DFT results

orthorhombic W2MoSi6(001) slab [C222, no. 21], 13.2 Å film
functional: GGA-PBEsol
average nearest-neighbor distance: 2.496 Å
film thickness t from the outermost nuclear positions: 11.08 Å
shortest interatomic distance d_min: 2.430 Å

rhombohedral ordered Cd0.5Zn0.5S [R3m, no. 160], neutral Cd_i defect, 28-atom cell, from the pure elements
functional: GGA-PBEsol
formation energy E_f: 2.71 eV